Calculated properties

1. amorphous InGaZnO₄ quenched at 270 K/ps, O atom (bonded to 2 Ga and 1 Zn; 3.28 Å from the defect) at interstitial H (charge +1; as a hydroxyl; nearest metals Ga at 2.3 Å, Zn at 2.5 Å, Zn at 2.7 Å, In at 2.8 Å and In at 3.5 Å): LAK on r2SCAN geometries (remark: such values missed their lab check; a learned potential made the glass; includes a lasting rearrangement of the glass) ¹⁷O NMR quadrupolar coupling parameter C_Q 5.63 MHz